First-principles data

Within rev-vdW-DF2, the reaction Ru(chd)(CO)3* → Ru(CO)3* + chd* on Ru(10-15) precovered with 5.9 CO per nm² (1.69 nm² cell, chd: 1,3-cyclohexadiene) (remark: this method missed its lab check on clean surfaces' barriers; the barrier may be far too high, as the path may not begin at the reactant's lowest pose; any barrier to entering the layer is left out; DFT didn't follow the whole path) is found to have a saddle-point energy with respect to the gaseous reactant of -2.63 eV.